At the PBEsol+U level, Cd2Mg3ZnS2Se4 (space group P1) (remark: doubtful: it includes the strain energy of another functional's geometry) shows an energy of mixing from CdZn2SSe2 and CdMg2SSe2 in the Imm2 structure of 4.380 meV/atom.